| Formula | Symmetry | Case | Theory | Result |
|---|---|---|---|---|
| LaHfSbO6 | P312 | - | PBEsol | Voigt–Reuss–Hill shear modulus 55.35 GPa; isotropic Young's modulus in the Voigt–Reuss–Hill (VRH) scheme 146.4 GPa; C11 256.3 GPa; C12 129.5 GPa; C13 96.02 GPa |
| Fr3HI2 | P-3m1, trigonal | - | PBEsol | Voigt–Reuss–Hill shear modulus 4.15 GPa; isotropic Young's modulus in the Voigt–Reuss–Hill (VRH) scheme 10.72 GPa; C11 12.00 GPa; C12 5.63 GPa; C13 7.17 GPa |
| AuAgCs2Te2 | P-6m2, hexagonal | - | vdW-DF3-opt1 | Voigt–Reuss–Hill shear modulus 14.76 GPa; isotropic Young's modulus in the Voigt–Reuss–Hill (VRH) scheme 38.01 GPa; C11 67.91 GPa; C12 38.42 GPa; C13 13.06 GPa; C33 33.54 GPa |
| Ga2SeS | P2_1/m, monoclinic | - | PET-OMAD-S+D3(BJ) (machine-learned potential) | Voigt–Reuss–Hill shear modulus 23.11 GPa; isotropic Young's modulus in the Voigt–Reuss–Hill (VRH) scheme 58.13 GPa; Hill-averaged Poisson ratio 0.258 |
| Cu3PdSr4 | Pmm2, orthorhombic | - | MACE-MPA-0 (machine-learned potential) | Voigt–Reuss–Hill shear modulus 16.77 GPa; isotropic Young's modulus in the Voigt–Reuss–Hill (VRH) scheme 41.96 GPa; Hill-averaged Poisson ratio 0.251; isotropic aggregate VP 3.281 km/s; aggregate shear-wave velocity VS 1.891 km/s; Debye characteristic temperature from elastic data 204.3 K |
| Al8Ga4AuPtLa2 | I4/mmm, tetragonal | - | PET-OMat-S (machine-learned potential) | Voigt–Reuss–Hill shear modulus 36.80 GPa; isotropic Young's modulus in the Voigt–Reuss–Hill (VRH) scheme 96.52 GPa; C11 131.4 GPa; C12 54.51 GPa; C13 72.12 GPa; C33 108.3 GPa |
| RhRb5SeO2 | P4/mmm, tetragonal | - | PBEsol | Voigt–Reuss–Hill shear modulus 10.61 GPa; isotropic Young's modulus in the Voigt–Reuss–Hill (VRH) scheme 27.53 GPa; C11 41.33 GPa; C12 7.20 GPa; C13 12.89 GPa; C33 60.61 GPa |
| In2NiIrMg4 | P-6m2, hexagonal | constrained to the Mg4IrPtIn2 lattice | MACE-MPA-0 (machine-learned potential) | Voigt–Reuss–Hill shear modulus 24.89 GPa; isotropic Young's modulus in the Voigt–Reuss–Hill (VRH) scheme 65.57 GPa; C11 102.5 GPa; C12 69.73 GPa; C13 21.25 GPa; C33 113.3 GPa |
| TcCaF6 | Fm-3m, cubic | - | PET-MAD-S 1.6 (machine-learned potential) | Voigt–Reuss–Hill shear modulus 22.04 GPa; isotropic Young's modulus in the Voigt–Reuss–Hill (VRH) scheme 58.90 GPa; energy relative to the P312 phase -6.28 meV atom⁻¹; Hill-averaged Poisson ratio 0.337 |
| Sn3Si4Ge7 | R3m, rhombohedral | R3m ordering, 29% unlike pairs | PET-OMat-S (machine-learned potential) | Voigt–Reuss–Hill shear modulus 36.00 GPa; isotropic Young's modulus in the Voigt–Reuss–Hill (VRH) scheme 89.06 GPa; C11 106.9 GPa; C12 30.56 GPa; C13 28.14 GPa; C33 121.0 GPa |
| InFe3 | P6_3/mmc, hexagonal | - | SevenNet-0 (machine-learned potential) | Voigt–Reuss–Hill shear modulus 24.71 GPa; isotropic Young's modulus in the Voigt–Reuss–Hill (VRH) scheme 68.40 GPa; C11 126.1 GPa; C12 94.19 GPa; C13 75.39 GPa; C33 143.4 GPa |
| MnCo4Ni | P2/m | - | SevenNet-0 (machine-learned potential) | Voigt–Reuss–Hill shear modulus 58.96 GPa; isotropic Young's modulus in the Voigt–Reuss–Hill (VRH) scheme 154.3 GPa; Hill-averaged Poisson ratio 0.308; isotropic aggregate VP 4.912 km/s; aggregate shear-wave velocity VS 2.587 km/s; Debye characteristic temperature from elastic data 387.5 K |